When CeZrMoO₆ [P4₂nm] is calculated with r2SCAN+U, the μ_Ce is 0.14 μ_B and the μ_Mo is 1.10 μ_B. We ran r2SCAN meta-GGA on Ti₃CrRh₂ [P4/mmm] and found that its μ_Cr is 1.29 μ_B. We ran r2SCAN+rVV10 on C₃₈H₂₄Co₂N₆O₁₀ [P1̄] and found that its μ_Co is 2.50 μ_B. When Y₆MnSb₂ [P6̄2m] is calculated with r2SCAN+rVV10, the μ_Mn is -3.86 μ_B. When RbCu₂OsCl₈ [P1̄] is calculated with r2SCAN+U+rVV10, the μ_Cu is 0.24 μ_B and the μ_Os is 1.27 μ_B. We ran r2SCAN meta-GGA on AmO₂ [Fm3̄m] and found that its μ_Am is 4.87 μ_B and its μ_O is -0.18 μ_B. When KCuP₃O₉ [P1] is calculated with r2SCAN meta-GGA, the μ_Cu is 0.76 μ_B. We ran r2SCAN+U on CsPu(SO₄)₂ [R3̄] and found that its μ_Pu is 4.46 μ_B.